Simulation summary

crystal, symmetry, case, method, remark, result
HfCo2NiSi4, Pm, on the lattice of HfPt2NiSi4, r²SCAN, -, electronic density of states near the Fermi level (within about 0.2 eV) 0.608 states/eV per atom
CsCl-type ruthenium monosilicide, Pm-3m, +2% biaxial strain in the (001) plane, PBE, doubtful, electronic density of states near the Fermi level (within about 0.2 eV) 0.143 states/eV per atom
Ti3Se2Te4, P3m1, -, r²SCAN+rVV10, -, electronic density of states near the Fermi level (within about 0.2 eV) 0.374 states/eV per atom
CaNi2P2, I4/mmm, +2.4% uniaxial strain along [001], WC, -, electronic density of states near the Fermi level (within about 0.2 eV) 0.454 states/eV per atom
In2NSb, P-4m2, -, LDA, doubtful, electronic density of states near the Fermi level (within about 0.2 eV) 0.385 states/eV per atom; average band velocity magnitude at E_F 5.431 10⁵ m/s
B1 silicon carbide, -, +3% biaxial strain in the (001) plane, r²SCAN, -, electronic density of states near the Fermi level (within about 0.2 eV) 0.139 states/eV per atom
ordered Hf0.5Ti0.5N, P4/mmm, +1.6% uniaxial strain along [110], PBE, -, electronic density of states near the Fermi level (within about 0.2 eV) 0.423 states/eV per atom; average band velocity magnitude at E_F 7.204 10⁵ m/s; total energy per atom referenced to zero strain 4.234 meV per atom; uniaxial tensile stress (negative in compression) 8.105 GPa
ZrTiNb2N4, C2/m, -1% uniaxial strain along [100], AM05, -, electronic density of states near the Fermi level (within about 0.2 eV) 0.324 states/eV per atom
AgGeAs, P42/mmc, -, r²SCAN, doubtful, electronic density of states near the Fermi level (within about 0.2 eV) 0.243 states/eV per atom
ordered W0.25Mo0.75N, P-6m2, -3% uniaxial strain along [0001], PBEsol, -, electronic density of states near the Fermi level (within about 0.2 eV) 0.369 states/eV per atom; total energy per atom referenced to zero strain 20.80 meV per atom; uniaxial tensile stress (negative in compression) -21.76 GPa
TiVGe2Si2, C2, on the lattice of TiTaGe2Si2, r²SCAN, -, electronic density of states near the Fermi level (within about 0.2 eV) 0.368 states/eV per atom
ordered Ba0.5Sr0.5VO3, P-6m2, -, optB88-vdW, -, electronic density of states near the Fermi level (within about 0.2 eV) 0.483 states/eV per atom; spin polarization near E_F 79.89 %; highest spin magnetic moment among all atomic sites 0.283 Bohr magnetons